First-principles data

Within PBE, Cd4SnSiO8 (space group No. 10) is found to have a mean distance between the Cd site and its first-shell neighbors of 2.321 Å.